Computed values

Calculations on RuRh3 in Pmmm with TM yield an average volume per atom of 14 Å³/atom.
With DFT-r2SCAN, we obtain for Pt2Te in P6_3/mmc an average volume per atom of 20 Å³/atom.
With DFT-r2SCAN, we obtain for Ag3TiRh4 in P4/mmm a calculated VBM–CBM gap of 0.0 eV.
Calculations on HfVSe4 in P2/m with HSE06+D3(BJ) yield a ΔHf of -1.1 eV atom⁻¹.
Calculations on Sn3HgSeTe3 in Amm2 with DFT-r2SCAN yield a volumetric mass density of 6.705 g/cm³, a mean distance to the closest neighbouring atom of 2.892 Å, a length of lattice vector a of 4.461 Å, a b lattice parameter of 12.01 Å, a length of lattice vector c of 9.418 Å and a mean first-shell distance at the Sn site of 3.132 Å.
Calculations on MgTiPt2 in P4/mmm with PBEsol+DMFT yield a largest screened d-shell local moment in the paramagnetic phase of 0.285 μB, a largest instantaneous d-shell magnetic moment of 1.609 μB and a mass enhancement factor of 1.257.
With DFT-r2SCAN, we obtain for MgHgZn2Te4 in R3m (remark: doubtful) an average κL at 300 K of 2.179 W/m-K and a direction-averaged lattice contribution to the thermal conductivity at 300 K with every element isotopically pure of 2.227 W/m-K.
Calculations on Tl2PdF3Br in Amm2 with r2SCAN+SOC yield a CBM effective mass of 0.91 m_0.
With DFT-HSE06, we obtain for L12 Mg3In a calculated VBM–CBM gap of 0.0 eV. Measurements on it find a band gap of 0 eV (AuCu3 type, a metal, no gap).
Calculations on TiAl2 in P2_1/m (keeping the NiAl2 lattice) with HISS yield a DOS within ~0.2 eV of EF of 0.516 states/eV per atom.
Calculations on Ba2La2O5 in C2/m with r2SCAN+SOC yield a calculated minimum direct band gap of 3.367 eV.
Calculations on TlHgInCl6 in P312 with PET-MAD-S 1.6 (machine-learned potential) yield a lowest Γ-point phonon frequency excluding acoustic modes (imaginary reported as negative) of 24.66 1/cm.
With r2SCAN-L, we obtain for NbSnSeTe3 in P3m1 (remark: doubtful: it includes the strain energy of another functional's geometry) a ΔHf of -0.3 eV atom⁻¹.
With DFT-PBEsol, we obtain for Ag2GeS2Te in Cmc2_1 an average volume per atom of 24 Å³/atom.
With PET-OMat-S (machine-learned potential), we obtain for MgPd2Zn3 in P6/mmm an average volume per atom of 17 Å³/atom.
Calculations on Mo2BGa in P63/mmc with PET-OMat-S (machine-learned potential) yield a Voigt–Reuss–Hill shear modulus of 96.70 GPa, a Hill-averaged Young's modulus of 245.2 GPa, a C11 of 278.7 GPa, a C12 of 110.3 GPa, a C13 of 136.2 GPa and a C33 of 262.5 GPa.